At the r²SCAN+rVV10 level, ThHf2Se6 in P-31m shows a compression modulus of 32 GPa.